DFT results

| formula | space group | case | functional | result |
|---|---|---|---|---|
| rhombohedral Sb2S2Te | R-3m, #166 | ultrathin sheet, 2 layers | HSE06+D3 | mean distance to the nearest neighbour 2.755 Å; height between the outermost atoms 16.63 Å; mean spacing of the layers 9.773 Å |
| rhombohedral CoNi3 | R-3m, #166 | (11-20) facet, 7.3 Å film | DFT (PBEsol) | mean distance to the nearest neighbour 2.357 Å; distance between the film's outermost nuclei 5.938 Å; shortest distance between two atoms 2.333 Å |
| Ta4W5Mo | P4/mmm | (110) surface, 9.0 Å film | DFT (r2SCAN) | mean distance to the nearest neighbour 2.715 Å; distance between the film's outermost nuclei 6.753 Å; shortest distance between two atoms 2.650 Å |
| tetragonal CaMgBi | I4/mmm, #139 | (1 0 0) facet, 6.8 Å film | DFT (r2SCAN) | mean distance to the nearest neighbour 3.160 Å; distance between the film's outermost nuclei 4.943 Å; shortest distance between two atoms 3.065 Å |
| orthorhombic Al4CO4 | Cmc21, #36 | (0 1 0) facet, 8.6 Å film | DFT (r2SCAN) | mean distance to the nearest neighbour 1.756 Å; distance between the film's outermost nuclei 7.444 Å; shortest distance between two atoms 1.696 Å |
| Cd6SSe4Te | C2 | (100) surface, 19.4 Å film | hybrid DFT (HSE06) | mean distance to the nearest neighbour 2.613 Å; distance between the film's outermost nuclei 17.80 Å; shortest distance between two atoms 2.495 Å |
| rhombohedral TaIr3 | R-3m, #166 | (0001) facet, 4.5 Å film | DFT (r2SCAN) | mean distance to the nearest neighbour 2.583 Å; distance between the film's outermost nuclei 2.094 Å; shortest distance between two atoms 2.583 Å |
| tetragonal Ti2PtNi2 | P4/mbm, #127 | (1 0 0) facet, 6.7 Å film | DFT (r2SCAN) | mean distance to the nearest neighbour 2.436 Å; distance between the film's outermost nuclei 5.246 Å; shortest distance between two atoms 2.340 Å |
| tetragonal CaRu2As2 | I4/mmm, #139 | (1 0 0) facet, 8.3 Å film | DFT (r2SCAN) | mean distance to the nearest neighbour 2.529 Å; distance between the film's outermost nuclei 6.457 Å; shortest distance between two atoms 2.351 Å |
| tetragonal Pt2Cu3 | P42/m, #84 | (0 0 1) facet, 7.6 Å film | DFT (r2SCAN) | mean distance to the nearest neighbour 2.531 Å; distance between the film's outermost nuclei 5.707 Å; shortest distance between two atoms 2.505 Å |
| RuO2 | C2/m | (100) surface, 20.7 Å film | DFT (r2SCAN) | mean distance to the nearest neighbour 1.927 Å; distance between the film's outermost nuclei 20.19 Å; shortest distance between two atoms 1.885 Å |
| hexagonal ScS | P63/mmc, #194 | (10-10) facet, 6.1 Å film | DFT (r2SCAN) | mean distance to the nearest neighbour 2.573 Å; distance between the film's outermost nuclei 5.152 Å; shortest distance between two atoms 2.572 Å |
| orthorhombic Cd4S3Se | Pmn21, #31 | (0 1 0) facet, 14.4 Å film | hybrid DFT (HSE06) | mean distance to the nearest neighbour 2.522 Å; distance between the film's outermost nuclei 12.73 Å; shortest distance between two atoms 2.418 Å |
| Hf2Ni2Au | P4/mbm | (100) surface, 10.4 Å film | DFT (r2SCAN) | mean distance to the nearest neighbour 2.550 Å; distance between the film's outermost nuclei 8.892 Å; shortest distance between two atoms 2.454 Å |
| orthorhombic Ba2Sr3Pd | Immm, #71 | (1 0 0) facet, 8.8 Å film | DFT (r2SCAN) | mean distance to the nearest neighbour 3.440 Å; distance between the film's outermost nuclei 6.872 Å; shortest distance between two atoms 2.955 Å |
| monoclinic Li2TiO3 | C2/c, #15 | (0 1 0) facet, 8.6 Å film | DFT (r2SCAN) | mean distance to the nearest neighbour 1.896 Å; distance between the film's outermost nuclei 7.638 Å; shortest distance between two atoms 1.784 Å |
| tetragonal Co4PtNi4 | I4/mmm, #139 | (1 1 0) facet, 15.9 Å film | DFT (r2SCAN) | mean distance to the nearest neighbour 2.437 Å; distance between the film's outermost nuclei 14.27 Å; shortest distance between two atoms 2.385 Å |
| monoclinic ZrSnS4 | Cm, #8 | ultrathin sheet, 4 layers | HSE06+D3 | mean distance to the nearest neighbour 2.545 Å; height between the outermost atoms 21.30 Å; mean spacing of the layers 6.129 Å |
| tetragonal BaPtZn3 | I4mm, #107 | (1 0 0) facet, 6.6 Å film | DFT (PBEsol) | mean distance to the nearest neighbour 2.663 Å; distance between the film's outermost nuclei 4.491 Å; shortest distance between two atoms 2.479 Å |
| monoclinic Cu2HgGeS3Te | Cm, #8 | (0 1 0) facet, 4.0 Å film | hybrid DFT (HSE06) | mean distance to the nearest neighbour 2.333 Å; distance between the film's outermost nuclei 3.518 Å; shortest distance between two atoms 2.220 Å |
| orthorhombic PdAg3 | Pmmn, #59 | (1 0 0) facet, 7.0 Å film | DFT (r2SCAN) | mean distance to the nearest neighbour 2.824 Å; distance between the film's outermost nuclei 4.691 Å; shortest distance between two atoms 2.801 Å |
| hexagonal Y3RhAl3Sn2 | P-62m, #189 | (10-10) facet, 12.4 Å film | DFT (r2SCAN) | mean distance to the nearest neighbour 2.778 Å; distance between the film's outermost nuclei 10.92 Å; shortest distance between two atoms 2.627 Å |
| orthorhombic Mg3Zn3Ga2 | Cmcm, #63 | (0 1 0) facet, 10.2 Å film | DFT (r2SCAN) | mean distance to the nearest neighbour 2.607 Å; distance between the film's outermost nuclei 8.026 Å; shortest distance between two atoms 2.416 Å |
| trigonal MgLaNi2Ga2 | P-3m1, #164 | (11-20) facet, 8.4 Å film | DFT (r2SCAN) | mean distance to the nearest neighbour 2.540 Å; distance between the film's outermost nuclei 6.355 Å; shortest distance between two atoms 2.334 Å |